Calculated properties

HfCo₂NiO₆ (space group R3, No. 146), (0001) biaxial strain, ε = +1.6% by HISS → hole mass (harmonic mean over directions) 6.056 m_e, largest spin moment on one atom 1.751 μB
FeCaSrN₂ (space group C2/m, No. 12), -2.25% uniaxial strain parallel to [100] by PBEsol → theoretical smallest direct gap 0.587 eV